Calculations on O interstitial in amorphous In-Zn-O (In:Zn = 2:1) (charge 0, as a peroxide ion, with O bonded to Zn at 1.96 Å, In at 2.20 Å, In at 2.56 Å, and O bonded to Zn at 2.03 Å, In at 2.23 Å) with r²SCAN (remark: a learned potential made the glass) yield a bond distance R_O–O of 1.491 angstrom, a maximum harmonic wavenumber ν̃_max of the defect atoms, host held fixed of 852 cm^-1 and an average net Bader charge on that O of -0.71 e.
With r²SCAN, we obtain for interstitial molecular O<sub>2</sub> in amorphous gallium zinc oxide (Ga:Zn = 1:1) (charge -1, as a superoxide ion, with O bonded to Zn at 2.21 Å, and O bonded to Ga at 2.05 Å, Zn at 2.21 Å) (remark: a learned potential made the glass) a bond distance R_O–O of 1.325 angstrom, a maximum harmonic wavenumber ν̃_max of the defect atoms, host held fixed of 1169 cm^-1 and an average net Bader charge on that O of -0.40 e.
With r²SCAN, we obtain for interstitial O in amorphous In-Ga oxide (In:Ga = 1:1) (charge 0, as a peroxide ion, with O bonded to In at 2.19 Å, In at 2.24 Å, Ga at 2.33 Å, and O bonded to Ga at 1.87 Å, In at 2.36 Å) (remark: a learned potential made the glass) a bond distance R_O–O of 1.504 angstrom, a maximum harmonic wavenumber ν̃_max of the defect atoms, host held fixed of 859 cm^-1 and an average net Bader charge on that O of -0.71 e.
With r²SCAN, we obtain for an O-O dimer formed by self-trapped holes (peroxide, defect charge +2) in a-InGaZnO<sub>4</sub> at a reduced mass density of 5.53 g/cm³ (charge +2, as a peroxide ion, with O bonded to Zn at 1.91 Å, Zn at 2.09 Å, and O bonded to Ga at 1.92 Å, Zn at 2.01 Å) (remark: a learned potential made the glass; the holes would rather be in the valence band) a bond distance R_O–O of 1.490 angstrom, a maximum harmonic wavenumber ν̃_max of the defect atoms, host held fixed of 859 cm^-1 and an average net Bader charge on that O of -0.69 e.
With r²SCAN, we obtain for an interstitial O2 molecule in amorphous In-Ga-Zn oxide (In:Ga:Zn = 3:2:1) (charge 0, as a triplet O2 molecule, with O bonded to no metal, and O bonded to no metal) (remark: a learned potential made the glass) a bond distance R_O–O of 1.214 angstrom, a maximum harmonic wavenumber ν̃_max of the defect atoms, host held fixed of 1504 cm^-1 and an average net Bader charge on that O of -0.08 e.
Calculations on interstitial molecular O<sub>2</sub> in amorphous indium gallium oxide (In:Ga = 1:5) (charge -2, as a peroxide ion, with O bonded to Ga at 2.13 Å, In at 2.16 Å, and O bonded to Ga at 1.90 Å, Ga at 1.97 Å) with r²SCAN (remark: a learned potential made the glass) yield a bond distance R_O–O of 1.444 angstrom, a maximum harmonic wavenumber ν̃_max of the defect atoms, host held fixed of 948 cm^-1 and an average net Bader charge on that O of -0.71 e.
Calculations on an O<sub>2</sub> molecule at an interstitial site in amorphous InGaZnO with an In:Ga:Zn ratio of 2:1:1 (charge -2, as a peroxide ion, with O bonded to Zn at 2.00 Å, In at 2.20 Å, and O bonded to Ga at 1.88 Å) with r²SCAN (remark: a learned potential made the glass) yield a bond distance R_O–O of 1.504 angstrom, a maximum harmonic wavenumber ν̃_max of the defect atoms, host held fixed of 857 cm^-1 and an average net Bader charge on that O of -0.72 e.
With r²SCAN, we obtain for interstitial molecular O<sub>2</sub> in amorphous indium gallium oxide (In:Ga = 2:1) (charge -2, as a peroxide ion, with O bonded to Ga at 2.02 Å, Ga at 2.17 Å, In at 2.42 Å, and O bonded to In at 2.22 Å, In at 2.22 Å) (remark: a learned potential made the glass) a bond distance R_O–O of 1.477 angstrom, a maximum harmonic wavenumber ν̃_max of the defect atoms, host held fixed of 882 cm^-1 and an average net Bader charge on that O of -0.71 e.
Calculations on O_i in a-In-Ga-Zn-O (In:Ga:Zn = 2:3:1) (charge 0, as a peroxide ion, with O bonded to Ga at 1.94 Å, In at 2.12 Å, and O bonded to Ga at 2.00 Å, In at 2.61 Å) with r²SCAN (remark: a learned potential made the glass) yield a bond distance R_O–O of 1.488 angstrom, a maximum harmonic wavenumber ν̃_max of the defect atoms, host held fixed of 826 cm^-1 and an average net Bader charge on that O of -0.73 e.
Calculations on an O<sub>2</sub> molecule at an interstitial site in amorphous InGaZnO with an In:Ga:Zn ratio of 4:1:1 (charge -1, as a superoxide ion, with O bonded to Zn at 2.09 Å, In at 2.35 Å, and O bonded to Ga at 1.96 Å, In at 2.46 Å) with r²SCAN (remark: a learned potential made the glass) yield a bond distance R_O–O of 1.337 angstrom, a maximum harmonic wavenumber ν̃_max of the defect atoms, host held fixed of 1091 cm^-1 and an average net Bader charge on that O of -0.43 e.
Calculations on O_i in a-In-Ga-Zn-O (In:Ga:Zn = 1:2:1) (charge 0, as a peroxide ion, with O bonded to Ga at 1.89 Å, Zn at 2.09 Å, and O bonded to Zn at 2.03 Å, In at 2.16 Å) with r²SCAN (remark: a learned potential made the glass) yield a bond distance R_O–O of 1.488 angstrom, a maximum harmonic wavenumber ν̃_max of the defect atoms, host held fixed of 880 cm^-1 and an average net Bader charge on that O of -0.70 e.
With r²SCAN, we obtain for a peroxo species hosting self-trapped holes (charge state +2) in the amorphous phase of Ga<sub>2</sub>O<sub>3</sub> (charge +2, as a peroxide ion, with O bonded to Ga at 2.15 Å, Ga at 2.19 Å, and O bonded to Ga at 1.93 Å, Ga at 2.01 Å) (remark: a learned potential made the glass) a bond distance R_O–O of 1.488 angstrom, a maximum harmonic wavenumber ν̃_max of the defect atoms, host held fixed of 836 cm^-1 and an average net Bader charge on that O of -0.70 e.